DFT results

cerium-doped GeO2 in the rutile (P42/mnm) structure (Ce on 4.17% of Ge sites, 1.5×10²¹ Ce atoms per cm³), q = 0 dopants in a periodic supercell, undoped-host r2SCAN lattice parameters, site symmetry D_2h, scalar-relativistic
functional: r2SCAN
remark: not checked against measurements; another form is close in energy, and other methods may prefer it
number of free charge carriers in the host bands per impurity atom: 0.00